Simulation summary

We ran an optimally tuned hybrid (PBE-based) on double perovskite TaInBa2O6 and found that its tuned amount of Fock exchange in the short range is 23.6 % and its quadratic spread of the Wannier function used to tune the functional is 1.62 Å².
We ran G0W0 with the Bethe-Salpeter equation (from r²SCAN) on RbBrO3 (R3m) and found that its calculated E_g^opt (G0W0+BSE) is 5.42 eV, its lowest zero-momentum exciton energy E_X (G0W0/BSE) is 5.42 eV and its calculated exciton binding energy included in the optical gap is 1.60 eV.
We ran r²SCAN+rVV10 on Zr2CCl2 (R-3m) and found that its total magnetic moment per atom is 0.00 μ_B/atom.
When SnHgSe2 (R-3m) is calculated with r²SCAN+rVV10, the volume per atom is 27.7 Å³ per atom.
When vacancy-ordered double perovskite HfRb2Br6 is calculated with r²SCAN+rVV10, the mass per unit volume is 4.66 g/cm3, the energy above the convex hull of competing phases is -83 meV per atom and the cohesive energy is 3.78 eV per atom.
When NaTl2ScF6 (Fm-3m) is calculated with r2SCAN, the mass per unit volume is 6.22 g/cm3, the energy above the convex hull of competing phases is -36 meV per atom and the cohesive energy is 4.57 eV per atom.
When SrNaSb (P4/nmm) is calculated with r2SCAN, the total magnetic moment per atom is 0.00 μ_B/atom.
When MnV2O6 (I-42d) is calculated with r²SCAN+U, the total magnetic moment per atom is 0.00 μ_B/atom.
We ran HSEsol on Mg2SiSe4 (Pnma) and found that its formation energy from the elements is -1.07 eV per atom.
We ran rev-vdW-DF2 on Ge2H3I3 (P1) and found that its mass per unit volume is 4.27 g/cm3 and its energy above the convex hull of competing phases is 109 meV per atom.
Measurements on TlF (Pbcm) find a formation enthalpy of -324.7 kJ/mol (298 K). We ran PBE on TlF (I-43m) and found that its formation energy from the elements is -1.63 eV per atom.
Experimentally, Re2MnO8 (phase not stated) has a density of 5.12 g/cm³. When Re2MnO8 (C2/m) is calculated with r²SCAN+rVV10, the mass per unit volume is 5.82 g/cm3, the energy above the convex hull of competing phases is 14 meV per atom and the cohesive energy is 5.68 eV per atom.
When MgCs2BrCl3 (Pnma) is calculated with r2SCAN, the volume per atom is 35.9 Å³ per atom.
We ran PBE0 on RbTeF5 (I4mm) and found that its total magnetic moment per atom is 0.00 μ_B/atom.
When RhPdO4 (Cmmm) is calculated with PBEsol (remark: the magnetic order is undecided), the maximum magnetic moment on an individual atom is 0.29 μ_B, the magnetic polarization J is 0.00 T, the absolute DOS spin polarization at E_F is 0.0 % and the magnetic energy difference ΔE = E_other − E_FM (lowest-energy other order) is -3 meV per magnetic atom.
We ran r2SCAN on Ti4Th2H9 (R3) and found that its total magnetic moment per atom is 0.00 μ_B/atom.
We ran r²SCAN+U on NbCrF6 (I4/mmm) and found that its mass per unit volume is 3.12 g/cm3 and its energy above the convex hull of competing phases is 41 meV per atom.
When Ag2BiTeI3 (Amm2) is calculated with r²SCAN+D4, the volume per atom is 34.9 Å³ per atom.
When Hg4FeSe5 (Imm2) is calculated with r2SCAN, the mass per unit volume is 7.43 g/cm3, the energy above the convex hull of competing phases is 37 meV per atom, the cohesive energy is 2.17 eV per atom and the DOS at the Fermi level is 0.06 per eV per atom.
When BeNi8ThSi4 (I4/mcm) is calculated with PBEsol, the mass per unit volume is 8.22 g/cm3 and the DOS at the Fermi level is 0.71 per eV per atom.
We ran r2SCAN on Ir3Cr2 (P-3m1) and found that its maximum magnetic moment on an individual atom is 2.61 μ_B, its magnetic polarization J is 0.00 T, its absolute DOS spin polarization at E_F is 0.0 % and its magnetic energy difference ΔE = E_other − E_FM (lowest-energy other order) is -313 meV per magnetic atom.
When TcV2SnO8 (C2/m) is calculated with r²SCAN+U, the volume per atom is 10.7 Å³ per atom.
We ran r2SCAN on Cr2N (P-31m) and found that its total magnetic moment per atom is 0.00 μ_B/atom.
We ran PBE on U3Fe3Sb4 (I-43d) and found that its maximum magnetic moment on an individual atom is 1.54 μ_B, its magnetic polarization J is 0.01 T and its absolute DOS spin polarization at E_F is 64 %.